Calculations on a chromium-for-aluminum substitution (Cr_Al) in AlN (charge +2, spin 1/2, about Cs symmetry, nucleus: N with 1 Cr at 1.79 Å and 3 Al at 1.97 to 2.03 Å, 1.79 Å from the atom with the most spin) with DD-PBE0 on HSE06 geometries yield an isotropic part of the nitrogen-14 hyperfine tensor of -4.86 MHz, an axial part b of the ¹⁴N hyperfine interaction (A∥ = a_iso + 2b) of 2.25 MHz, a ¹⁴N nuclear quadrupole coupling constant of -0.86 MHz and a spin density integrated over the atom's Voronoi cell of -0.034 electrons.